DFT results

transition-state theory on optB88-vdW//r²SCAN+rVV10 gives the reaction [C2H2N3]* + HfCl4 → Cl* + [C2H2N3]HfCl3* at a full inhibitor layer of 1,2,4-triazole (bound by triazole + OH* → C2H2N3* + H2O; 4.2 per nm²) on amorphous HfO2 film surface with an areal OH density of 6.7/nm² (1.19 nm² cell, gas at 10 Pa) (remark: not checked against measurements; from a constrained structure, not a true saddle; one patch of a glass that a learned potential made; with estimated vibrations) an Arrhenius Ea of the reaction from the adsorbed state at 250 °C of 0.44 eV, a log10(k/s⁻¹) from the adsorbed state at 250 °C of 8.9, a base-10 logarithm of the reverse rate coefficient in s⁻¹ at 250 °C of 8.7 and a log10(forward TOF / s⁻¹) at 250 °C, without the back reaction of 4.1.
r²SCAN+rVV10 predicts that the reaction CoCp2 → Co(C5H5)* + C5H5* (CoCp2 = bis(cyclopentadienyl)cobalt) at a full inhibitor layer of acetic acid (bound by AcOH → C2H3O2* + ½ H2; 6.8 per nm²) on clean (0001) surface of cobalt (1.47 nm² cell) (remark: not checked against measurements; a structure isn't fully relaxed; a surface atom is drawn up, over an unknown barrier; from a constrained structure, not a true saddle) has a transition-state energy relative to the separated reactants of 3.66 eV, an activation barrier from the adsorbed state of 4.01 eV and an ETS(inhibited) − ETS(uninhibited), each at its best site of 4.84 eV.
r²SCAN+rVV10 gives the reaction Si(OH)(OtBu)3 → C12H27O4Si* + H* (by O-H scission; Si(OH)(OtBu)3 = tris(tert-butoxy)(hydroxy)silane) at a full inhibitor layer of aniline (bound by aniline → C6H6N* + ½ H2; 1.9 per nm²), less one molecule per cell, on clean (0001) surface of ruthenium (1.57 nm² cell) (remark: not checked against measurements; an unconfirmed saddle) a transition-state energy relative to the separated reactants of -1.83 eV, an activation barrier from the adsorbed state of 0.06 eV and an ETS(inhibited) − ETS(uninhibited), each at its best site of -0.51 eV.
ωB97M-V//r²SCAN+rVV10 gives the reaction Si-H* + Hf(NEtMe)4 → Si-Hf(NEtMe)3* + HNEtMe (Hf(NEtMe)4 = tetrakis(ethylmethylamido)hafnium) on (110) face of silicon in which every outermost atom carries one hydrogen atom (1.25 nm² cell) (remark: r2SCAN+rVV10 missed its lab check on barriers; a higher saddle may lie on the way; crowded by its periodic images) an activation barrier from the adsorbed state of 0.95 eV.